First-principles data

- AlH(CH$_3$)$_2$* → Al(CH$_3$)$_2$* + H* on Al/Ni-terminated NiAl(110) with 2.4 acac per nm², 1.64 nm² cell, acac: acetylacetonate: harmonic transition-state theory on r2SCAN+rVV10//rev-vdW-DF2 (remark: the same calculation in rev-vdW-DF2 missed its lab check on clean surfaces' barriers; an adsorbed state may be short-lived) log10 of the forward rate constant in s⁻¹ at 200 °C 13.0, log10 of the forward rate constant in s⁻¹ at 300 °C 13.1, log10 of the forward rate constant in s⁻¹ at 400 °C 13.1
- reaction Ir(hfac)(CO)2* → Ir(CO)2* + hfac* on Ir(211) precovered with 5.5 CH3 per nm², 1.82 nm² cell, hfac: hexafluoroacetylacetonate: harmonic transition-state theory on rev-vdW-DF2 (remark: this method missed its lab check on clean surfaces' barriers; may be too fast, as any rise to the separated fragments isn't counted) log10 of the forward rate constant in s⁻¹ at 200 °C 8.0, log10 of the forward rate constant in s⁻¹ at 300 °C 8.9, log10 of the forward rate constant in s⁻¹ at 400 °C 9.5, decadic logarithm of the reactive sticking coefficient at 300 °C in the absence of blocking by the layer 0.0
- the reaction Al(Me-amd)(C2H5)* → Al(C2H5)* + Me-amd* on Al-terminated Ni2Al3(10-11), Me-amd: N,N'-dimethylacetamidinate: harmonic transition-state theory on optB88-vdW//rev-vdW-DF2 (remark: the same calculation in rev-vdW-DF2 missed its lab check on barriers; DFT didn't follow the whole path) log10 of the forward rate constant in s⁻¹ at 200 °C 2.0, log10 of the forward rate constant in s⁻¹ at 300 °C 4.0, log10 of the forward rate constant in s⁻¹ at 400 °C 5.5, lg(k$_{rev}$/s⁻¹) at 300 °C, site-normalised, unit coverages 3.3
- dissociation SiH$_3$N(CH$_3$)$_2$* → SiH$_2$N(CH$_3$)$_2$* + H* on the mixed Ni/Si-terminated NiSi(111) surface precovered with 1.9 dmap per nm², 1.54 nm² cell, dmap: 1-dimethylamino-2-propoxide: harmonic transition-state theory on rev-vdW-DF2 (remark: this method missed its lab check on clean surfaces' barriers; an adsorbed state may be short-lived; the layer has a lower arrangement that the search missed; may be too fast, as any rise to the separated fragments isn't counted) log10 of the forward rate constant in s⁻¹ at 200 °C 12.0, log10 of the forward rate constant in s⁻¹ at 300 °C 12.2, log10 of the forward rate constant in s⁻¹ at 400 °C 12.3
- surface reaction NiCl$_2$* + H* ⟶ NiCl* + HCl* over Si-terminated NiSi$_2$(111) with 7.8 nm⁻² of preadsorbed H, 1.15 nm² cell: harmonic transition-state theory on optB88-vdW//rev-vdW-DF2 (remark: the same calculation in rev-vdW-DF2 missed its lab check on clean surfaces' barriers; the layer rearranges into a higher form than its reference, and a lower one may exist; it may split as it lands) lg(k$_f$/s⁻¹) at 200 °C, site-normalised, unit coverages 1.4, lg(k$_f$/s⁻¹) at 300 °C, site-normalised, unit coverages 3.5, lg(k$_f$/s⁻¹) at 400 °C, site-normalised, unit coverages 5.0
- bond scission of adsorbed CH$_3$CH$_2$CH$_2$C that gives CH$_3$CH$_2$CHC* and H* on rhodium (100): harmonic transition-state theory on r2SCAN+rVV10//rev-vdW-DF2 (remark: the same calculation in rev-vdW-DF2 missed its lab check on barriers) log10 of the forward rate constant in s⁻¹ at 200 °C 8.2, log10 of the forward rate constant in s⁻¹ at 300 °C 9.1, log10 of the forward rate constant in s⁻¹ at 400 °C 9.8, lg(k$_{rev}$/s⁻¹) at 300 °C, site-normalised, unit coverages 7.2
- decomposition of IrCl(CO)$_3$* to IrCl(CO)$_2$* + CO* on CH$_3$CH(CH$_2$)CH$_3$-covered Al/Ir-terminated IrAl(110) at 2.0 CH$_3$CH(CH$_2$)CH$_3$/nm², 1.02 nm² cell: harmonic transition-state theory on rev-vdW-DF2 (remark: this method missed its lab check on clean surfaces' barriers; a bond is so stretched that an adsorbate may be little more than its pieces; an adsorbed state may be short-lived; it may split as it lands; may be too fast, as any rise to the separated fragments isn't counted; further bonds break past the saddle) log10 of the forward rate constant in s⁻¹ at 200 °C 8.8, log10 of the forward rate constant in s⁻¹ at 300 °C 9.6, log10 of the forward rate constant in s⁻¹ at 400 °C 10.1
- the reaction AlH2(Cp)* → AlH(Cp)* + H* on Al-terminated D023-ZrAl3(110): harmonic transition-state theory on optB88-vdW//rev-vdW-DF2 (remark: the same calculation in rev-vdW-DF2 missed its lab check on barriers) log10 of the forward rate constant in s⁻¹ at 200 °C 9.8, log10 of the forward rate constant in s⁻¹ at 300 °C 10.5, log10 of the forward rate constant in s⁻¹ at 400 °C 11.0, lg(k$_{rev}$/s⁻¹) at 300 °C, site-normalised, unit coverages 11.9, log₁₀ of the surface reaction probability per collision from the gas phase at 300 °C 0.0
- NH$_3$* + O* → NH$_2$* + OH* reaction on the tetragonal polymorph of MoSi$_2$, (110) surface, Mo/Si-terminated: harmonic transition-state theory on RPBE//rev-vdW-DF2 lg(k$_f$/s⁻¹) at 200 °C, site-normalised, unit coverages 1.6, lg(k$_f$/s⁻¹) at 300 °C, site-normalised, unit coverages 3.3, lg(k$_f$/s⁻¹) at 400 °C, site-normalised, unit coverages 4.5, lg(k$_{rev}$/s⁻¹) at 300 °C, site-normalised, unit coverages 9.3
- the reaction NH2* → NH* + H* on Si-terminated tetragonal WSi2(112) precovered with 7.2 N per nm², 1.24 nm² cell: harmonic transition-state theory on r2SCAN+rVV10//rev-vdW-DF2 (remark: the same calculation in rev-vdW-DF2 missed its lab check on clean surfaces' barriers; the surface itself rearranges) log10 of the forward rate constant in s⁻¹ at 200 °C -3.5, log10 of the forward rate constant in s⁻¹ at 300 °C -0.7, log10 of the forward rate constant in s⁻¹ at 400 °C 1.2, lg(k$_{rev}$/s⁻¹) at 300 °C, site-normalised, unit coverages -1.1
- SiI$_3$CH$_2$CHCH$_2$(a) → SiI$_2$CH$_2$CHCH$_2$(a) + I(a) on CoSi$_2$(110)-Co/Si: harmonic transition-state theory on RPBE//rev-vdW-DF2 log10 of the forward rate constant in s⁻¹ at 200 °C 6.1, log10 of the forward rate constant in s⁻¹ at 300 °C 7.3, log10 of the forward rate constant in s⁻¹ at 400 °C 8.1, lg(k$_{rev}$/s⁻¹) at 300 °C, site-normalised, unit coverages -5.3, log₁₀ of the surface reaction probability per collision from the gas phase at 300 °C -13.7
- reaction Ru(EtCp)(dmpd)* → Ru(dmpd)* + (EtCp)* on Ru(10-15) precovered with 1.2 (EtCp) per nm², 1.69 nm² cell, dmpd: 2,4-dimethylpentadienyl: harmonic transition-state theory on RPBE//rev-vdW-DF2 (remark: the barrier may be far too high, as the path may not begin at the reactant's lowest pose; the saddle is mainly another motion than the bond's breaking; may be too fast, as any rise to the separated fragments isn't counted) log10 of the forward rate constant in s⁻¹ at 200 °C -6.8, log10 of the forward rate constant in s⁻¹ at 300 °C -3.6, log10 of the forward rate constant in s⁻¹ at 400 °C -1.4, decadic logarithm of the reactive sticking coefficient at 300 °C in the absence of blocking by the layer -15.2